Computed values

Hf(HBr)NBr adsorbed on the Hf/N-terminated HfN(100) surface was studied in rev-vdW-DF2 (remark: the program warned about an electronic state), where its hafnium–nitrogen bond length in the adsorbate equals 1.87 Å.

the fcc Cu(111) / 7 atomic planes of hcp Ti(0001) / fcc Cu(111) junction (listed from the bottom up, matched at 4:3:4 surface cells, strained by up to 0.4%, each crystal's close-packed rows turned from the last one's by 30° then 30°, the two leads twinned) was studied in r²SCAN (remark: this method missed its lab check; an idealized interface), where its adhesion energy of the Ti/upper Cu interface equals 3.38 J/m^2.

Within transition-state theory on PBE0-D3(BJ), the gas-phase reaction Sb(NMe2)3 + HF → SbF(NMe2)2 + HNMe2 (remark: not checked against measurements; the reactants first form a complex; the barrier from the reactants' complex may be much higher) is found to have a base-10 logarithm of the per-molecule reaction rate in s⁻¹ at 300 °C and p(co-reactant) = 100 Pa of 6.6 and a base-10 logarithm of the per-molecule reaction rate in s⁻¹ at 400 °C and p(co-reactant) = 100 Pa of 6.0.

The etch step (*Si)2(*SiF)SiF + ClF(g) → (*Si)(*SiF)SiF2 + *SiCl (ClF breaking the Si-Si back bond) on F/Si(100)-(2×1) with F-Si-Si-F dimers (1.18 nm² slab model) was studied in HSE06-D3(BJ)//r2SCAN+rVV10 (remark: r2SCAN+rVV10 missed its lab check on barriers; a lower path may exist), where its activation energy from the adsorbed state equals 0.70 eV, its ETS (relative to separated reactants) equals 0.47 eV, its backward activation energy Ea,b equals 4.25 eV and its Ea,overall (largest value of later-state energy minus earlier-state energy) equals 0.70 eV.